{"formula": "cubic SnZrF6", "sg": "#225", "xc": "r2SCAN", "ΔE_f [eV atom⁻¹]": -3.37}
{"formula": "tetragonal Pd5GeSi4", "sg": "#123", "xc": "PBEsol", "ΔE_f [eV atom⁻¹]": -0.37}
{"formula": "cubic PtAlSn", "sg": "#216", "xc": "OFR2", "ΔE_f [eV atom⁻¹]": -0.67}
{"formula": "Y2Zn2Te", "sg": "P-6m2", "xc": "LDA", "ΔE_f [eV atom⁻¹]": -0.82}
{"formula": "triclinic CuC2N2Se2", "sg": "#2", "xc": "rVV10", "ΔE_f [eV atom⁻¹]": 0.32}
{"formula": "tetragonal Hf2NbRu2Cu", "sg": "#99", "xc": "PBEsol", "ΔE_f [eV atom⁻¹]": -0.41}
{"formula": "trigonal Sc2PtGa3", "sg": "#156", "xc": "PET-MAD-S 1.6 (machine-learned potential)", "ΔE_f [eV atom⁻¹]": -0.90}
{"formula": "rhombohedral Ir2Ag3", "sg": "#166", "xc": "PBEsol", "ΔE_f [eV atom⁻¹]": 0.29}
{"formula": "trigonal Zr4Pt2CN", "sg": "#164", "xc": "PBEsol", "ΔE_f [eV atom⁻¹]": -1.05}
{"formula": "Ta2SiGe", "sg": "P2/m", "xc": "r2SCAN", "ΔE_f [eV atom⁻¹]": -0.14}
{"formula": "rhombohedral AgGaS2 (silver gallium sulfide)", "sg": "#160", "xc": "PET-MAD-S 1.6 (machine-learned potential)", "ΔE_f [eV atom⁻¹]": -0.49, "experimental value": "AgGaS2 (I-42d): formation enthalpy -302.8 kJ/mol (298 K, EMF)"}
{"formula": "tetragonal HfZrSn", "sg": "#129", "xc": "HSE06", "ΔE_f [eV atom⁻¹]": -0.45}
{"formula": "MgFeNi2C", "sg": "P4/mmm", "xc": "OFR2", "remark": "doubtful", "ΔE_f [eV atom⁻¹]": -0.07}
{"formula": "Na2TiTeO6", "sg": "Fm-3m", "xc": "MACE-MPA-0 (machine-learned potential)", "ΔE_f [eV atom⁻¹]": -2.04}
{"formula": "cubic TiRuRhAl", "sg": "#216", "xc": "HSE06", "remark": "doubtful: it includes the strain energy of another functional's geometry", "ΔE_f [eV atom⁻¹]": -1.25}
{"formula": "B3GaP4", "sg": "P3m1", "xc": "r2SCAN+D4", "remark": "doubtful: it includes the strain energy of another functional's geometry", "ΔE_f [eV atom⁻¹]": -0.29}